Calculated properties

ordered Hf₀.₅Zr₀.₅O₂ (Pc), vacancy–N complex (V_O–N_O), polar orthorhombic phase, Hf and Zr in alternate (001) planes, charge 0, spin 1/2, on the O site with 1 Hf and 2 Zr at a mean 2.11 Å and the O site with 2 Hf and 2 Zr at a mean 2.19 Å, about C1 symmetry, nucleus: Zr with 5 O at 2.04 to 2.26 Å and 1 N at 2.07 Å, 3.93 Å from the atom with the most spin
functional: r2SCAN on HSE06 geometries
quadrupolar coupling constant of ⁹¹Zr: -42.0 MHz
N↑ − N↓ in the atom's Voronoi cell: 0.133 electrons

monoclinic O₂Zr, H–F complex (Hᵢ–Fᵢ), charge -1, spin 1/2, about C1 symmetry, nucleus: Zr with 7 O at 2.11 to 2.30 Å and 1 H at 2.43 Å, with the most spin
functional: DD-PBE0 on HSE06 geometries
remark: not checked against measurements; this charge is never the stable one; the sign means little, as η is near 1
quadrupolar coupling constant of ⁹¹Zr: 15.2 MHz